Q: What does r²SCAN+rVV10 give for In$_{2}$Ba$_{3}$Ge$_{2}$Br$_{2}$ (space group P6$_{3}$/mmc, No. 194)?
A: The shear modulus is 10 GPa and the Young's modulus is 27 GPa.

Q: What does r²SCAN+rVV10 give for GeSi$_{13}$C$_{14}$ (space group Pmm2, No. 25)?
A: The shear modulus is 200 GPa and the Young's modulus is 463 GPa.

Task: estimate the r²SCAN result for Ba2MoO5 (space group Pna21).
Answer: shear modulus 38 GPa and Young's modulus 96 GPa

Task: estimate the r²SCAN result for Mg$_{6}$Y$_{6}$N$_{4}$Se$_{7}$Br$_{2}$F$_{2}$ (space group C2/m, No. 12).
Answer: shear modulus 42 GPa and Young's modulus 106 GPa

Task: estimate the r²SCAN+rVV10 result for CsLi11TaSb3S16 (space group P21).
Answer: shear modulus 11 GPa and Young's modulus 28 GPa

Task: estimate the r²SCAN result for ReWLaBaN$_{6}$ (space group R3, No. 146).
Answer: shear modulus 33.7 GPa and Young's modulus 93.1 GPa

Q: What does r²SCAN give for KCdP (space group P63/mmc)?
A: The shear modulus is 22 GPa and the Young's modulus is 55 GPa.

Task: estimate the r²SCAN result for Sc2TiGa (space group P-3m1).
Answer: shear modulus 41 GPa and Young's modulus 106 GPa

Task: estimate the r²SCAN+rVV10 result for In$_{4}$TeSe$_{5}$ (space group Imma, No. 74).
Answer: shear modulus 17 GPa and Young's modulus 46 GPa

Q: What does r²SCAN give for Al$_{3}$N$_{4}$H$_{3}$ (space group P2$_{1}$, No. 4)?
A: The shear modulus is 47 GPa and the Young's modulus is 111 GPa.

Task: estimate the r²SCAN+rVV10 result for Pb8Tb18RuI18 (space group P-3m1, #164).
Answer: shear modulus 11 GPa and Young's modulus 30 GPa

Task: estimate the r²SCAN+rVV10 result for Sc$_{4}$Ba$_{3}$O$_{9}$ (space group R-3m, No. 166).
Answer: shear modulus 70 GPa and Young's modulus 179 GPa

Task: estimate the r²SCAN result for Ga5Al3SiO14 (space group R3).
Answer: shear modulus 103 GPa and Young's modulus 259 GPa

Q: What does r²SCAN give for TaMg$_{2}$LaN$_{4}$ (space group I-42m, No. 121)?
A: The shear modulus is 53 GPa and the Young's modulus is 139 GPa.

Q: What does r²SCAN give for Hf$_{6}$MgN$_{3}$S$_{6}$ (space group P-31m, No. 162)?
A: The shear modulus is 65 GPa and the Young's modulus is 159 GPa.

Q: What does r²SCAN+U give for Mo$_{2}$Cs$_{3}$O$_{8}$ (space group C2/c, No. 15)?
A: The shear modulus is 11 GPa and the Young's modulus is 28 GPa.